First-principles data

Calculations on a S dopant on a Cr site in hexagonal CrSi2 (1 out of 9) with SevenNet-0 (machine-learned potential) yield a substitution energy of 2.9 eV.
Calculations on a Lu dopant on a vanadium site in L12 VPd3 (1 out of 8) with HSE06 (remark: doubtful: it includes the strain energy of another functional's geometry) yield a substitution energy of -3.1 eV.
Calculations on a Hg dopant on a Zn site in chalcopyrite ZnSiAs2 (1 out of 16) with HSE06 yield a substitution energy of 1.0 eV.
With PET-OMat-S (machine-learned potential), we obtain for an Au dopant on an Ag site in La2AgCu3Al4 (P-4m2) (1 out of 4) a substitution energy of -1.0 eV.
With PBEsol, we obtain for a Se dopant on a P site (site 1 of 2) in SrP (P-62m) (1 out of 18) a substitution energy of -0.5 eV.
With r²SCAN+rVV10, we obtain for a Pb dopant on an In site (site 1 of 5) in In5AlAs2Sb4 (Pm) (1 out of 10) a substitution energy of 1.1 eV.
With PBEsol, we obtain for a Bi dopant on a Si site (site 2 of 2) in Co6Hf2ZrSi6 (Fmmm) (1 out of 18) (remark: doubtful: two programs disagree under PBEsol) a substitution energy of 4.1 eV.
Calculations on a Te dopant on a Se site (next to 1 Ca and 3 Mo) in CaMo6Se8 (R-3) (1 out of 16) with N12 yield a substitution energy of 0.9 eV.
With HSE06, we obtain for an Au dopant on a Cu site (site 2 of 2) in BaSrCu (P1) (1 out of 12) (remark: doubtful: it includes the strain energy of another functional's geometry) a substitution energy of -1.3 eV.
Calculations on a Sb dopant on a Sn site (site 3 of 3) in Mg6Sn5Bi (C2/m) (1 out of 10) with PET-OMat-S (machine-learned potential) (remark: doubtful: it relaxed to a cell whose proportions differ from the given one's by over 8%) yield a substitution energy of -0.2 eV.
Calculations on an Al dopant on a Mg site in CaMg4Pd2 (P42/mnm) (1 out of 16) with HSE06 yield a substitution energy of -0.4 eV.
Calculations on a S dopant on a P site (next to 2 Ga and 2 In) in InGaPAs (Pmm2) (1 out of 8) with MACE-MPA-0 (machine-learned potential) yield a substitution energy of -0.3 eV.
Calculations on a Ti dopant on an Y site (3-fold site) in Y3InN2 (P63/mmc) (1 out of 18) with PET-MAD-S 1.6 (machine-learned potential) yield a substitution energy of 0.7 eV.
With PBEsol, we obtain for a S dopant on a Se site (site 2 of 3) in HgZn2Se3 (Cc) (1 out of 18) a substitution energy of -0.2 eV.
With HSE06, we obtain for a S dopant on an O site (6-fold site) in Ba3SrTa2O9 (P-3m1) (1 out of 27) (remark: doubtful: it includes the strain energy of another functional's geometry) a substitution energy of 2.7 eV.
With PET-OMat-S (machine-learned potential), we obtain for a Zn dopant on a Fe site (13-fold site) in Fe5Al8 (I-43m) (1 out of 10) a substitution energy of 0.3 eV.
Calculations on a Cd dopant on a Ca site in CaAl2O4 (P21/m) (1 out of 4) with r²SCAN+rVV10 yield a substitution energy of 4.5 eV.
Calculations on a Sb dopant on a Se site (site 4 of 4) in TiSnPt2Se8 (P-1) (1 out of 16) with TM (remark: doubtful: it includes the strain energy of another functional's geometry) yield a substitution energy of 1.4 eV.
Calculations on a Sr dopant on a Cs site in Cs2KNiF6 (Fm-3m) (1 out of 8) with r2SCAN yield a substitution energy of -5.9 eV.
Calculations on an In dopant on a Fe site in Ba3CaFe2O9 (P-3m1) (1 out of 4) with r2SCAN (remark: doubtful) yield a substitution energy of 2.0 eV.
With PET-OMat-S (machine-learned potential), we obtain for a S dopant on a Se site in RbAg3Se2 (P-3m1) (1 out of 12) a substitution energy of 0.0 eV.
Calculations on a S dopant on a P site (9-fold site) in YbRh6P4 (P3) (1 out of 12) with PBEsol yield a substitution energy of 1.8 eV.
With r²SCAN+rVV10, we obtain for a Li dopant on a Nb site in Nb3S4 (P63/m) (1 out of 12) a substitution energy of 0.4 eV.
Calculations on I substituting for S (4-fold site) in BaCo2S3 (Cmcm) (1 in 12) with HSE06 (remark: doubtful: it includes the strain energy of another functional's geometry) yield a substitution energy of 1.8 eV.